Crystal & Symmetry & System & Method & Remark & Result \\
\hline
short-circuited Ru(0001)/Pca2_1-HfO$_{2}$(111)/Ru(0001) heterostructure & - & 6 cation planes thick, hcp Ru strained to fit the film, abrupt single-domain model, polarization counted from cubic fluorite, with 1/2 O added for each outermost cation at its top interface, polarized away from the top interface & RPBE on r²SCAN+rVV10 geometries & not checked against measurements & electron barrier shift ΔΦ$_{e}$ at the upper interface (nonstoichiometric minus stoichiometric) 0.52 eV \\
Mo & Im-3m & ordered alloy with Ta on 1 of 16 Mo sites, neutral Mo15Ta cell of symmetry Pm-3m, in tension along [100], other stresses relaxed & r²SCAN & - & volume change at 1% tensile strain 0.5 %; volume change at 2.5% tensile strain 1.2 %; volume change at 5% tensile strain 2.4 %; volume change at 7.5% tensile strain 3.7 %; volume change at 10% tensile strain 4.7 %; volume change at 12.5% tensile strain 5.4 % \\
2H-MoS2 & P63/mmc & vacancy of S next to interstitial H, 2H polytype, at the measured lattice, charge -1, C3v symmetry & HSE06 & - & ⟨d(H–Mo)⟩ over 3 Mo neighbors of the defect H 2.039 Å \\
F/NH-terminated β-Si$_{3}$N$_{4}$(0001) (6.0 F/nm², 6.0 NH/nm²) & - & etch step (*N)SiF3 + H(g) → *N• + SiHF3(g) (H• breaking the last Si-N back bond, from the Si side; once the site has reacted with 2 HF), in-plane cell area of 1.50 nm² & transition-state theory on rev-vdW-DF2//r²SCAN+rVV10 & r2SCAN+rVV10 missed its lab check on barriers; a lower path may exist; semilocal DFT tends to lower or remove radicals' barriers & log10 of the reaction rate per free site in s⁻¹ from the gas phase at 1 Torr and 25 °C -4.7; log10 of the reaction rate per free site in s⁻¹ from the gas phase at 1 Torr and 250 °C -0.6; log10 of the reaction rate per free site in s⁻¹ from the gas phase at 1 Torr and 600 °C 1.4 \\
CH2C(CH)CH2 adsorbed on Hf/N-terminated HfN(100) & - & - & rev-vdW-DF2 & - & shortest C-Hf distance (adsorbate C, surface Hf) 2.36 Å; maximum C–H bond distance in the adsorbate 1.11 Å; maximum C-C bond length within the adsorbate 1.50 Å \\
amorphous In-Ga-Zn oxide (In:Ga:Zn = 1:2:1) & - & O atom (bonded to 1 In, 2 Ga and 1 Zn; 3.29 Å from the defect) at an O vacancy holding one H (charge +1; as H on metal; the missing O was bonded to 2 In, 1 Ga and 1 Zn; nearest metals Zn at 2.0 Å, In at 2.2 Å, In at 2.3 Å, Ga at 2.5 Å and In at 3.3 Å) & r²SCAN & such values missed their lab check; a learned potential made the glass & ¹⁷O quadrupolar coupling constant C_Q -2.35 MHz; asymmetry parameter of the nuclear quadrupole interaction 0.61 \\
diffusion of the pair of substitutional Cu and a vacancy on N sites along the Σ13 (510)[001] symmetric tilt grain boundary in rock-salt TiN & - & - & PBEsol & not checked against measurements & defect segregation energy with respect to bulk TiN (negative = bound) -4.04 eV \\
wurtzite ZnO & - & silver-aluminum pair (Ag$_{\mathrm{Zn}}$–Al$_{\mathrm{Zn}}$), charge +1, C1 symmetry, local vibrational mode: the highest of 8, mainly a stretch of O-Al & r²SCAN & its lab check passed, but had no case like this & harmonic wavenumber 751 cm-1; harmonic frequency ω with an O atom 1.75 Å away from the defect's Al labeled as ¹⁸O instead of ¹⁶O 727 cm-1 \\
B3 AlAs & - & arsenic vacancy, spin state with total moment 0 μB for defect charge +1 and 1 μB for defect charge 0 & HSE06 & one charge is never the lowest (negative U); the carrier changes its orbital on the way; from an extrapolated curve; such barriers missed their lab check, and real ones can be far lower & E$_{b}$,n (classical, CC diagram, q = +1 before capture) 0.02 eV; classical hole capture barrier at charge 0 from the configuration coordinate diagram 0.30 eV \\
transition state of the gas-phase protolysis Mo((CH3)3CN)2(N(CH3)2)2 + CH3CH(CH3)OH → Mo(CH3CH(CH3)O)((CH3)3CN)2(N(CH3)2) + HN(CH3)2 & - & reaction path with 2S+1 = 1 & ωB97X-D3(BJ) & - & imaginary-mode wavenumber (magnitude) 441 cm-1; Hirshfeld fragment charge (first reactant) 0.02 e \\
non-crystalline HfSiO$_{4}$ & - & reaction Si-O + CH3OH → Si-OCH3 + H-O of one molecule with one Si-O bond, representative scissile bond of 1.62 Å, attacked Si center 4-fold coordinated by O, departing O 2-fold by Si with a bond angle of 133° & transition-state theory on r²SCAN+rVV10 & not checked against measurements; a learned potential made the glass; may be several orders of magnitude too high; the search is unsure in glasses with a metal; no tunnelling or back reaction & log10(k/s⁻¹) at 25 °C, with the molecule already next to the bond 1.2; decadic logarithm of the rate in s⁻¹, normalised per bond, with the dissolved molecules in equilibrium with 1 bar of gas at 25 °C -27.0 \\
missing O atom near the interface of amorphous Al$_{2}$O$_{3}$ with amorphous SiO$_{2}$ & - & 0.5 Å into the amorphous Al2O3 from interface 2, total charge +1, reaction: H in the O vacancy → the vacancy + H on a nearby anion & HSE06 + transition-state theory with a kT/h prefactor & one path at one site in one model; not checked against measurements & common logarithm of the forward rate coefficient in s⁻¹, with zero-point correction, at 125 °C -15.6; common logarithm of the forward rate coefficient in s⁻¹, with zero-point correction, at 400 °C -3.7; log10 k$_{r}$ (s⁻¹, ZPE-corrected, T = 125 °C) -1.9; log10 k$_{r}$ (s⁻¹, ZPE-corrected, T = 400 °C) 4.4 \\